First-principles data

Q: What does rev-vdW-DF2 give for the band of the bend of OH bonded to Ga and In (one mode per cell) at the reacting site after the step O-H* + O-HfCl3* → (O)2HfCl2* + HCl (earlier: HfCl4 binds at O-H and loses Cl as HCl) on a-InGaZnO4 terminated by OH at an areal density of 6.9 nm⁻² (1.2 nm² surface cell) (remark: not checked against measurements; one small patch, and a learned potential made the glass; the product may have lower forms)?
A: The IR band intensity per simulation cell (electric field along the surface normal) is 27 km/mol.